Computed values

We ran r2SCAN+rVV10 on CuAuSe2 in C2/m, #12 and found that its plasma energy is 2.94 eV, its RMS Fermi velocity is 5.73 ×10⁵ m/s, its bulk resistivity × electron mean free path is 34.1 ×10⁻¹⁶ Ω m², its smallest principal plasma frequency is 1.52 eV, its max. plasma freq. is 3.50 eV and its resistivity–mean free path product along the best axis is 24.8 ×10⁻¹⁶ Ω m².

When Y4Si7 in C2/m is calculated with r²SCAN, the plasma energy is 3.07 eV, the RMS Fermi velocity is 4.00 ×10⁵ m/s, the bulk resistivity × electron mean free path is 22.8 ×10⁻¹⁶ Ω m², the smallest principal plasma frequency is 2.43 eV, the max. plasma freq. is 3.42 eV and the resistivity–mean free path product along the best axis is 19.1 ×10⁻¹⁶ Ω m².

When Th6As2P3S in C2/m, #12 is calculated with r2SCAN+rVV10, the plasma energy is 4.25 eV, the RMS Fermi velocity is 5.72 ×10⁵ m/s, the bulk resistivity × electron mean free path is 16.7 ×10⁻¹⁶ Ω m², the smallest principal plasma frequency is 3.76 eV, the max. plasma freq. is 4.56 eV and the resistivity–mean free path product along the best axis is 14.9 ×10⁻¹⁶ Ω m².

We ran r²SCAN on YMg4In2 in P4_2/mnm, #136 and found that its plasma energy is 3.65 eV, its RMS Fermi velocity is 5.04 ×10⁵ m/s, its bulk resistivity × electron mean free path is 19.9 ×10⁻¹⁶ Ω m², its smallest principal plasma frequency is 3.60 eV, its max. plasma freq. is 3.75 eV and its resistivity–mean free path product along the best axis is 19.7 ×10⁻¹⁶ Ω m².